According to PBEsol, Sr2CdO2I2 (C2/m) (remark: without LO-TO splitting) has a top optical phonon of 531 cm⁻¹.
At the r2SCAN level, CaCdCu4O6 (Pmm2) (-0.5% biaxial strain in the (001) plane) shows a volume of 12.0 Å³ per atom.